compound, symmetry, case, measured, functional, result
wurtzite-kesterite Ag2ZnSiS4, -, (010) facet, -, r2SCAN meta-GGA, ionization potential 6.11 eV
SrMgPt, P4/nmm, -, -, r2SCAN meta-GGA, shear modulus 26 GPa; Young's modulus 67 GPa
Rh2O3(III)-type In2O3, -, -, In2O3 (Ia-3): band gap = 2.6 eV, HSE06 hybrid DFT, calculated least direct gap 2.67 eV
α-MnAs, P6_3/mmc, "(10-10) facet, slab: large", -, r2SCAN meta-GGA, adsorption energy of H by r2SCAN -0.11 eV; adsorption energy of CO by r2SCAN -0.66 eV; adsorption energy of H less that of CO by r2SCAN 0.54 eV